Simulation summary

Task: estimate the rev-vdW-DF2 result for CH2C(O)CC(CH)O on Ir(211).
Answer: shortest bond from adsorbate C to surface Ir 2.05 Å, shortest bond from adsorbate O to surface Ir 2.10 Å, longest C-C bond length within the adsorbate 1.51 Å and longest C-O bond length within the adsorbate 1.28 Å